DFT results

According to r2SCAN-D4//ωB97X-D3(BJ), gaseous Ir(NH2)F5 (remark: the doublet is spin-contaminated, so the true gap may be twice this; strong spin-orbit coupling is left out) has a relative energy of the doublet state with respect to the quartet of 20.1 kJ mol⁻¹.
At the PBE0-D3(BJ)//ωB97X-D3(BJ) level, gaseous Co(Me-amd)(NH2NH) (Me-amd: N,N'-dimethylacetamidinate) (remark: a ground state's spin is unsure) shows a relative energy of the doublet state with respect to the quartet of 2.8 kJ mol⁻¹.
According to PW6B95-D3(BJ)//ωB97X-D3(BJ), gaseous Ir(CH3CH2O)F5 (remark: the doublet is spin-contaminated, so the true gap may be twice this; strong spin-orbit coupling is left out) has a relative energy of the doublet state with respect to the quartet of 32.1 kJ mol⁻¹.